Simulation summary

non-crystalline Ga-Zn oxide of metal composition Ga:Zn = 1:2, O atom (bonded to 2 Ga and 2 Zn; 3.23 Å from the defect) at interstitial H (charge -1; as a hydroxyl; nearest metals Zn at 2.4 Å, Zn at 2.4 Å, Zn at 2.4 Å, Zn at 2.7 Å and Ga at 2.9 Å) by LAK on r2SCAN geometries (remark: such values missed their lab check; a learned potential made the glass; it may ionize in a larger cell; metals trap two of the electrons, and in HSE06 such forms are almost never as stable as charge +1; includes a lasting rearrangement of the glass; the sign means little, as η is near 1) -> ¹⁷O quadrupolar coupling constant C_Q -1.97 MHz
a-InGaZnO (In:Ga:Zn = 1:3:2), O atom (bonded to 2 In and 1 Ga; to 2 In and 2 Ga without the defect; 3.58 Å from the defect) at interstitial H (charge -1; as H on metal; nearest metals Zn at 1.7 Å, Zn at 1.7 Å, Ga at 2.6 Å, Ga at 3.0 Å and Zn at 3.6 Å) by r2SCAN meta-GGA (remark: such values missed their lab check; a learned potential made the glass; usually not the lowest form at this charge; the sign means little, as η is near 1) -> ¹⁷O quadrupolar coupling constant C_Q 3.71 MHz, asymmetry parameter of the nuclear quadrupole interaction 0.94
a-InGaZnO (In:Ga:Zn = 2:3:1), O atom (bonded to 3 Ga; 2.55 Å from the defect) at interstitial H (charge -1; as H on metal; nearest metals Ga at 1.5 Å, Ga at 2.4 Å, Ga at 2.8 Å, Ga at 3.1 Å and Ga at 3.3 Å) by HSE06 on r2SCAN geometries (remark: such values missed their lab check; a learned potential made the glass; usually not the lowest form at this charge; includes a lasting rearrangement of the glass) -> ¹⁷O quadrupolar coupling constant C_Q 4.53 MHz
a-InGaZnO (In:Ga:Zn = 3:1:1), O atom (bonded to 4 In; 3.55 Å from the defect) at interstitial H (charge +1; as a hydroxyl; nearest metals Zn at 2.4 Å, In at 2.6 Å, In at 2.7 Å, In at 2.8 Å and In at 3.4 Å) by r2SCAN meta-GGA (remark: such values missed their lab check; a learned potential made the glass) -> ¹⁷O quadrupolar coupling constant C_Q -1.73 MHz, asymmetry parameter of the nuclear quadrupole interaction 0.36
non-crystalline Ga-Zn oxide of metal composition Ga:Zn = 1:1, O atom (bonded to 2 Ga and 1 Zn; 3.10 Å from the defect) at interstitial H (charge +1; as a hydroxyl; nearest metals Ga at 2.4 Å, Zn at 2.6 Å, Zn at 2.9 Å, Ga at 3.2 Å and Zn at 3.2 Å) by LAK on r2SCAN geometries (remark: such values missed their lab check; a learned potential made the glass; includes a lasting rearrangement of the glass) -> ¹⁷O quadrupolar coupling constant C_Q 5.31 MHz
a-InGaZnO (In:Ga:Zn = 4:1:1), O atom (bonded to 3 In and 1 Ga; 3.50 Å from the defect) at an O vacancy (charge +2; the missing O was bonded to 3 In and 2 Zn; nearest metals In at 2.3 Å, Zn at 2.5 Å, In at 2.5 Å, Zn at 2.5 Å and In at 2.6 Å) by r2SCAN meta-GGA (remark: such values missed their lab check; a learned potential made the glass; includes a lasting rearrangement of the glass) -> ¹⁷O quadrupolar coupling constant C_Q -1.94 MHz, asymmetry parameter of the nuclear quadrupole interaction 0.35
amorphous Ga-Zn oxide (Ga:Zn = 2:1), O atom (bonded to 3 Ga and 1 Zn; to 2 Ga and 1 Zn without the defect; 3.12 Å from the defect) at an O vacancy (charge +2; the missing O was bonded to 2 Ga and 1 Zn; nearest metals Ga at 1.9 Å, Ga at 2.0 Å, Zn at 2.0 Å, Zn at 3.2 Å and Ga at 3.3 Å) by r2SCAN meta-GGA (remark: such values missed their lab check; a learned potential made the glass; includes a lasting rearrangement of the glass) -> ¹⁷O quadrupolar coupling constant C_Q -2.38 MHz, asymmetry parameter of the nuclear quadrupole interaction 0.48
amorphous In-Ga-Zn oxide (In:Ga:Zn = 1:3:6), O atom (bonded to 2 Ga and 1 Zn; 3.10 Å from the defect) at an O vacancy holding one H (charge -1; as H on metal; the missing O was bonded to 1 Ga and 3 Zn; nearest metals Zn at 1.5 Å, Ga at 1.7 Å, Zn at 2.0 Å, Zn at 2.3 Å and Ga at 3.4 Å) by LAK on r2SCAN geometries (remark: such values missed their lab check; a learned potential made the glass; metals trap two of the electrons, and in HSE06 such forms are almost never as stable as charge +1; the sign means little, as η is near 1) -> ¹⁷O quadrupolar coupling constant C_Q 4.02 MHz
a-InGaZnO (In:Ga:Zn = 1:1:4), O atom (bonded to 1 In, 1 Ga and 2 Zn at 1.87 to 2.28 Å), non-defective cell, melt-quench realization 6 by LAK on r2SCAN geometries (remark: such values missed their lab check; a learned potential made the glass) -> ¹⁷O quadrupolar coupling constant C_Q 1.49 MHz
non-crystalline In-Ga oxide of metal composition In:Ga = 1:1, O atom (of a hydroxyl; neighbours Ga at 1.92 Å (which has 4 O), In at 2.15 Å (4 O); H at 0.987 Å; 0.99 Å from the defect) at an O vacancy holding two H (charge +2; as one H on metal and a hydroxyl; the missing O was bonded to 3 In and 1 Ga; nearest metals In at 2.0 Å, In at 2.2 Å, Ga at 2.4 Å, In at 2.8 Å and In at 3.8 Å) by r2SCAN meta-GGA (remark: such values missed their lab check; a learned potential made the glass) -> ¹⁷O quadrupolar coupling constant C_Q 7.36 MHz, asymmetry parameter of the nuclear quadrupole interaction 0.31
non-crystalline In-Ga oxide of metal composition In:Ga = 1:5, O atom (bonded to 1 In and 2 Ga; 3.73 Å from the defect) at an O vacancy with one H 2.2 Å away (charge -1; as H on metal; the missing O was bonded to 3 Ga; the metals nearest to the vacant site are Ga at 1.5 Å, Ga at 1.6 Å, Ga at 2.2 Å, In at 3.2 Å and Ga at 3.4 Å) by LAK on r2SCAN geometries (remark: such values missed their lab check; a learned potential made the glass; metals trap two of the electrons, and in HSE06 such forms are almost never as stable as charge +1) -> ¹⁷O quadrupolar coupling constant C_Q 6.39 MHz
a-InGaZnO (In:Ga:Zn = 3:2:1), O atom (bonded to 2 In and 1 Ga; to 2 In and 2 Ga without the defect; 3.34 Å from the defect) at an O vacancy (charge +2; the missing O was bonded to 3 In; nearest metals In at 2.0 Å, In at 2.3 Å, In at 2.4 Å, Ga at 3.1 Å and Ga at 3.4 Å) by LAK on r2SCAN geometries (remark: such values missed their lab check; a learned potential made the glass) -> ¹⁷O quadrupolar coupling constant C_Q 3.35 MHz